Computed values

Crystal; Space group; Case; Theory; Remark; Result
InAl₃O₆; Cm, no. 8; (001) in-plane biaxial strain of -1%; SevenNet-0 (machine-learned potential); -; "energy relative to the unstrained cell 2.029 meV/atom; mean in-plane stress, positive in tension -2.994 GPa"
AlBiO3; R-3; -1.2% biaxial strain in the (0001) plane; r2SCAN+D4; -; "energy relative to the unstrained cell 3.278 meV/atom; mean in-plane stress, positive in tension -3.107 GPa"
Nb₂W₅; C2/m, no. 12; +1% uniaxial deformation along [100]; MACE-MPA-0 (machine-learned potential); -; "energy relative to the unstrained cell 1.391 meV/atom; uniaxial stress, positive in tension 2.660 GPa"
Fe₂HfSi₂; Pbcm, no. 57; (100) in-plane biaxial strain of -3%; MACE-MPA-0 (machine-learned potential); -; "energy relative to the unstrained cell 30.73 meV/atom; mean in-plane stress, positive in tension -13.77 GPa"
chalcopyrite ZnGeAs₂; I-42d, no. 122; (110) in-plane biaxial strain of -0.5%; PBE+D3(BJ); -; "energy relative to the unstrained cell 0.455 meV/atom; mean in-plane stress, positive in tension -0.647 GPa"
GeSb₂Se₂Te₂; -; atomically thin sheet, uniaxial strain εxx = +0.75%, x ∥ shortest lattice vector; PET-MAD-S 1.6 (machine-learned potential); -; "energy relative to the unstrained cell 0.252 meV/atom; uniaxial stress, positive in tension 0.505 N/m"
BaRhAgAs₂; I-4m2, no. 119; (001) in-plane biaxial strain of -3%; SevenNet-l3i5 (machine-learned potential); -; "energy relative to the unstrained cell 7.148 meV/atom; mean in-plane stress, positive in tension -1.800 GPa"
SnGe₃Si₂N₈; Pm, no. 6; (001) in-plane biaxial strain of +3.6%; DFT-PBE; -; "energy relative to the unstrained cell 23.01 meV/atom; mean in-plane stress, positive in tension 7.955 GPa"
sphalerite (ZnS); -; (111) in-plane biaxial strain of -1%; PET-OMAD-S+D3(BJ) (machine-learned potential); -; "energy relative to the unstrained cell 1.851 meV/atom; mean in-plane stress, positive in tension -1.625 GPa"
Mo4S3Se3Te2; P3m1; +2.4% biaxial strain in the (0001) plane, other dimensions held; PBE+D3(BJ); -; "energy relative to the unstrained cell 14.82 meV/atom; mean in-plane stress, positive in tension 5.005 GPa"
In₆N₅P; P3m1, no. 156; (0001) in-plane biaxial strain of +1.6%; GFN1-xTB (tight binding); -; "energy relative to the unstrained cell 3.314 meV/atom; mean in-plane stress, positive in tension 1.784 GPa"
LiMnSeTe; Cm, no. 8; -3% uniaxial deformation along [100]; DFT-PBEsol; doubtful; energy relative to the unstrained cell 2.843 meV/atom